DFT results

Calculations on the band of the Si-O stretch of OH bonded to Si (mixed with the bend of OH bonded to Si; motion of the slab's own bonds; the higher in wavenumber of 2 such; one mode per cell) at the reacting site before the step O-H* + Hf(NEtMe)4 → O-Hf(NEtMe)3* + HNEtMe on amorphous SiO2 with 4.1 OH per nm² (1.5 nm² cell) with GGA-PBEsol (remark: one small patch, and a learned potential made the glass) yield a mean length of the stretching bonds of 1.602 Å.